formula; symmetry; theory; electronic density of states near the Fermi level (within about 0.2 eV) [states/eV per atom]
Ag5NiSn2; Pmm2, orthorhombic; RPBE; 0.344